Simulation summary

Calculations on the reaction W-O + HF → W-F + H-O of one molecule with one W-O bond in glassy WO3 (at one 1.71 Å bond picked for a low transition state, with the attacked W bonded to 5 O, and the leaving O to 1 W, with the molecule beside it, before it reacts) with r2SCAN+rVV10 (remark: a learned potential made the glass; its cells are open ones, with large voids) yield a net charge on the attacked W by Bader partitioning of 2.97 e, a leaving O Bader charge of -0.88 e, a QTAIM charge of the molecule's F atom of -0.79 e and a Bader effective charge of the H atom that undergoes transfer of 0.79 e.